Computed values

When a C atom (in C9H24N3Zr; bonded to 3 H and N; 3.3 Å above the adsorbate-free surface's top heavy atom) of the adsorbed product of the step O-H* + Zr(NEtMe)4 → O-Zr(NEtMe)3* + HNEtMe on SiO2(101) (α-cristobalite, single SiOH: 4.9 nm⁻²) (coverage 0.61 × 10¹⁴ cm⁻²) is calculated with r2SCAN ΔSCF on r2SCAN+rVV10 geometries (remark: its lab check passed, but had no case like this; the product may have lower forms), the C 1s core ionization energy (relative to the vacuum level of the surface with no adsorbate, calibrated using one experimental peak) is 291.06 eV. When a C atom (in CH3; bonded to 3 H, and to 2 Ru of the surface) of reacted AlMe2(OiPr) (split into C4H10AlO (on Al and Ru) and CH3 (on Ru)) on bare RuAl(110) (coverage 1.00 per nm²) is calculated with RPBE ΔSCF on r2SCAN+rVV10 geometries (remark: its lab check passed, but had no case like this; other products may be lower), the C 1s core-level binding energy (CLBE, Fermi-level reference, aligned to one measured peak) is 283.97 eV. When a C atom (in C5H13O2Si; bonded to 3 H and O; one of 2 alike) of the adsorbed product of the step O-H* + Si(nPr)(OMe)3 → O-Si(nPr)(OMe)2* + MeOH on OH-terminated m-HfO2(-111) (terminal OH: 2.3 nm⁻², bridging OH: 2.3 nm⁻²) (coverage 0.76 × 10¹⁴ cm⁻²) is calculated with HSE06 ΔSCF on r2SCAN+rVV10 geometries (remark: its lab check passed, but had no case like this; the product may have lower forms), the C 1s core ionization energy (relative to the vacuum level of the surface with no adsorbate, calibrated using one experimental peak) is 291.33 eV. We ran PBEsol ΔSCF on r2SCAN+rVV10 geometries on a C atom (in CH3; bonded to 3 H, and to 2 Mo of the surface) of reacted InMe3 (split into CH3In (on Mo) and 2 × CH3 (on Mo)) on Mo(110), with half a layer of O in threefold hollows (2×1) (coverage 0.89 per nm²) (remark: its lab check passed, but had no case like this; other products may be lower) and found that its C 1s core-level binding energy (CLBE, Fermi-level reference, aligned to one measured peak) is 283.58 eV.